With PBEsol, we obtain for the Σ7 (321)[-111] symmetric tilt grain boundary in bcc Mo (pulled along its normal at 0 K with the lateral lattice held, 30-site bicrystal 2.7 Å across at its narrowest with boundaries 13 Å apart, 450 eV cutoff, strain counted from the clean bicrystal's length, tension positive) a normal stress at 12% elongation of 21.9 GPa.